r2SCAN+D3(BJ) predicts that a sheet of Hf2TaS3Se3 in R3, rhombohedral (1L) has a cleavage energy of 0.39 J/m².

PBEsol+DMFT gives the Cs2PdBi2(010) surface in Cmcm, orthorhombic (film 15.1 angstroms in thickness) a largest lasting moment of a d shell in the paramagnet of 0.000 μB and a largest instantaneous moment of a d shell of 0.605 μB.